First-principles data

* eta-Ti3N2 (No. 166): r2SCAN L* 80, redness (a*) -1, b* value 6, CIELAB chroma 6
* ZrGeTeSe3 (No. 36): HSE06 calculated minimum direct band gap 0.97 eV, calculated energy gap including spin-orbit interaction 0.90 eV, calculated spin-orbit-corrected direct band-gap energy 0.92 eV
* Al2AuLa8 (No. 12): r2SCAN resistivity–mean free path product along the worst axis 36.1 ×10⁻¹⁶ Ω m²
* TiPt8Zn2 (C2/m): r2SCAN N_3d(E_F) of Ti in states/(eV·Ti atom) 1.05, N_5d(E_F) of Pt in states/(eV·Pt atom) 0.90, N_3d(E_F) of Zn in states/(eV·Zn atom) 0.016
* IrRuSrSi2 (No. 119): r2SCAN average Bader volume of Sr 17.1 Å³, average Bader volume of Ru 19.9 Å³, average Bader volume of Ir 23.8 Å³, average Bader volume of Si 14.8 Å³
* InSiS3 (C2/m): r²SCAN+rVV10 number of electrons in occupied 5s states per In atom 1.1, centre of gravity of the occupied In 5s states with respect to the top of the valence band -4.98 eV, number of electrons in occupied 5p states per In atom 1.6, number of electrons in occupied 3p states per Si atom 2.2, number of electrons in occupied 3p states per S atom 4.6, centre of gravity of the occupied S 3p states with respect to the top of the valence band -2.85 eV
* Al2Ca3N4 (No. 58): r2SCAN E(VB) − E(VB−1) 0.00 eV
* AgBaSb (No. 109): HSE06 calculated E_gap 0.7 eV
* PtTe2Se2 (No. 12): r²SCAN+rVV10 Drude plasma energy ħΩ_p 2.17 eV, root-mean-square Fermi velocity 4.72 ×10⁵ m/s, resistivity–mean free path product (ρλ) 52.7 ×10⁻¹⁶ Ω m², lowest plasma frequency ω_p 1.53 eV, maximum plasma energy ħω_p 2.44 eV, resistivity × MFP along the best axis 42.2 ×10⁻¹⁶ Ω m²
* MoBaRbF6 (No. 163): r²SCAN+SOC spin magnetization 0.20 T
* C2H4NaO6P (No. 13): r²SCAN+rVV10 in-plane electron mass 4.2 m_0, electron density-of-states effective mass 5.9 m_0, N_c at room temperature 3.6e+20 per cm³, energy separation to the next conduction band 0.00 eV, hole effective mass m_p* 12 m_0, hole eff. mass (in-plane) 14 m_0
* Y4N3 (No. 221): r2SCAN V_zz at the N nucleus -0.87 ×10²¹ V/m², EFG asymmetry parameter η at the N site 0.00, N NQCC (absolute value) 0.429 MHz, frequency of the uppermost N NQR line 0.322 MHz
* La3LiSiS7 (No. 173): r2SCAN E_f -2.0 eV per atom
* C13H13CuN3O3 (No. 4): HSE06 calculated E_gap 3.0 eV
* Y2Bi (P4/nmm): r²SCAN+rVV10 average interband contribution to Im(ε) in the 800–2500 nm range 18
* Fe2P2O7 (P21/c): r²SCAN+U effective mass of holes at 3° to the c-axis 25 m_0, effective mass of holes at 3° to the bc-plane normal 32 m_0
* NdPrO2Cl2 (No. 99): r2SCAN minimum neodymium–oxygen bond distance d_min 2.35 angstrom, minimum praseodymium–oxygen bond distance d_min 2.37 angstrom, minimum neodymium–chlorine bond distance d_min 3.10 angstrom, minimum praseodymium–chlorine bond distance d_min 3.10 angstrom
* Pt3RhTi4 (No. 6): r2SCAN L* 77, redness (a*) 2, b* value -2, CIELAB chroma 3
* PbAtBr2 (C2/m): r²SCAN shifted to the HSE06 gap+SOC calculated absorption threshold measured from the band-gap energy 0.08 eV, optical absorption edge at 10 μm⁻¹ (direct transitions only) 2.87 eV
* SnCu3Pd6 (No. 11): r2SCAN resistivity–mean free path product along the worst axis 17.0 ×10⁻¹⁶ Ω m²
* La2Y4Sb3N2 (I4/mmm): r²SCAN+rVV10 avg. Bader charge (La) 1.52 e, avg. Bader charge (Y) 1.66 e, avg. Bader charge (Sb) -1.96 e, avg. Bader charge (N) -1.91 e
* CaLaGe3 (Cmcm): r2SCAN Drude plasma energy ħΩ_p 2.93 eV, root-mean-square Fermi velocity 4.64 ×10⁵ m/s, resistivity–mean free path product (ρλ) 28.6 ×10⁻¹⁶ Ω m², lowest plasma frequency ω_p 2.14 eV, maximum plasma energy ħω_p 3.80 eV, resistivity × MFP along the best axis 18.2 ×10⁻¹⁶ Ω m²
* Y5CaSb6 (No. 12): r²SCAN+rVV10 number of electrons in occupied 4d states per Y atom 2.0, number of electrons in occupied 5s states per Sb atom 1.6, centroid of the occupied Sb 5s PDOS (E_F = 0) -8.51 eV, number of electrons in occupied 5p states per Sb atom 4.0, centroid of the occupied Sb 5p PDOS (E_F = 0) -1.62 eV
* NiHgCsCl6 (No. 5): r²SCAN+U+rVV10 magnitude of the spin contribution to the nickel magnetic moment in the presence of SOC 1.63 μB